Computed values

wurtzite zinc oxide, Sr_Zn defect, charge state 0, orientational average by r2SCAN + T-matrix and Boltzmann transport (remark: this method missed its lab check) → critical defect density n_c for a 10% loss of lattice thermal conductivity (LTC) at 300 K 9.2e+18 cm^-3, critical defect density n_c for a 50% loss of lattice thermal conductivity (LTC) at 300 K 2.1e+20 cm^-3
ZnInGaO4 (indium gallium zinc oxide) in R3m, no. 160, Gd_In defect, ordered structure, neutral defect, directionally averaged by PBEsol (partly with r2SCAN force constants) + T-matrix and Boltzmann transport (remark: the same calculation in r2SCAN missed its lab check; the real, disordered material conducts heat much less well) → critical defect density n_c for a 10% loss of lattice thermal conductivity (LTC) at 300 K 1.2e+20 cm^-3
diamond cubic silicon, Ta_i defect, +2 charge state with 3 unpaired e⁻, excluding scattering by free carriers by r2SCAN + T-matrix and Boltzmann transport (remark: this method missed its lab check on dopants that give free carriers; leaves out scattering by the defect's spin or reorientation) → critical defect density n_c for a 10% loss of lattice thermal conductivity (LTC) at 300 K 1.7e+18 cm^-3, critical defect density n_c for a 50% loss of lattice thermal conductivity (LTC) at 300 K 2.9e+19 cm^-3
zinc blende ZnSe in F-43m, no. 216, Sb_Se defect, q = -1, without phonon-carrier scattering by r2SCAN + T-matrix and Boltzmann transport (remark: this method missed its lab check on dopants that give free carriers; the defect's scattering is probably a little low; the change in the bonds probably reaches beyond the atoms calculated) → critical defect density n_c for a 10% loss of lattice thermal conductivity (LTC) at 300 K 6.2e+19 cm^-3